Computed values

formula; theory; valence-band edge of AgInS2 above that of BaTiO3 [eV]; conduction-band edge of AgInS2 above that of BaTiO3 [eV]
tetragonal AgInS2(110) on an orthorhombic BaTiO3(010) substrate; r²SCAN+rVV10 with HSE06 band edges; 1.86; -0.20